r2SCANh run on Sr2Ge3O8 (C2/m) finished: volume = 13 Å³ per atom
a fit to the RPA's screening (on r2SCAN's bands) run on Sr6ScGa(BO3)6 (R-3) finished: inverse range of the screening = 1.45 Å⁻¹
r2SCAN+U run on Na17Fe5O16 (Cm) finished: density = 2.86 g/cm³, energy above competing phases = 19 meV/atom
r2SCAN+U run on tavorite vanadium fluorophosphate finished: bulk modulus = 80 GPa
DFT (r2SCAN) run on KLiP2O6 (C2/c), (021) facet finished: surface energy = 0.5 J/m²
r2SCAN+U run on Co2Ge3O8 (Pmn21) (remark: the magnetic order is undecided) finished: net magnetic moment = 0.0 μB per atom
DFT (r2SCAN) run on NpBi3 (Pm-3m) finished: formation energy = -0.3 eV per atom
Boltzmann equation in r2SCAN run on Mg3In2S6 (C2/m), temperature: 300, grain: 20 finished: mean lattice thermal conductivity at 300 K by the Boltzmann equation in r2SCAN = 1.79 W/(m K), lattice thermal conductivity in its worst direction at 300 K by the Boltzmann equation in r2SCAN = 1.49 W/(m K), ratio of the best direction's lattice thermal conductivity to the worst's at 300 K by the Boltzmann equation in r2SCAN = 1.45, mean width of the phonons, as a share of their frequency, at 300 K by the Boltzmann equation in r2SCAN = 4.98 %, share of the lattice thermal conductivity that is tunnelling between modes at 300 K by the Boltzmann equation in r2SCAN = 20.10 %, mean lattice thermal conductivity in r2SCAN at 300 K in grains of 20 nm = 1.07 W/(m K)
r2SCAN+rVV10 run on FeAsTe (P21/c) finished: bulk modulus = 123 GPa
DFT (r2SCAN) run on Ni4Ga3Si (R3), (21-31) facet, non-spin-polarized finished: surface energy = 1.5 J/m²
DFT (r2SCAN) run on Ru3Sn7 (Im-3m) finished: density = 9.08 g/cm³, energy above competing phases = -53 meV/atom, cohesive energy = 4.34 eV/atom, states at Fermi level = 0.42 per eV per atom
linear response in r2SCAN run on V2BC (Cmcm) finished: electron-phonon coupling λ = 0.60
DFT (r2SCAN) run on HfMoO4 (C2/m), (20-1) facet finished: surface energy = 1.0 J/m²
DFT (r2SCAN) run on Hf2ZrN4 (C2/m) finished: shear modulus = 124 GPa, Young's modulus = 309 GPa
r2SCAN+rVV10 run on In5Bi3 (I4/mcm), non-spin-polarized finished: formation energy = 0.0 eV per atom
DFT (r2SCAN) run on YPdTl (P-62m) finished: bulk modulus = 92 GPa